## Sn3SSe3Te2, substitutional As on the Se site (site 3 of 3) in a sheet, with 16.7% arsenic
LDA results
remark: doubtful: the k-mesh, or the interpolation on it, may be too coarse
vacuum work function: 5.60 eV

## In4Li5, (0001) film, ~9 Å thick ({111} of the parent cubic lattice), outermost Li replaced by Zn
PBEsol results
vacuum work function: 4.36 eV